{"formula": "IrAl3", "sg": "P6_3/mmc", "case": "(10-11) face", "xc": "r2SCAN", "work function [eV]": 4.2}
{"formula": "Ti3VMo", "sg": "P2_1/m", "case": "(21-1) face", "xc": "r2SCAN", "work function [eV]": 4.5}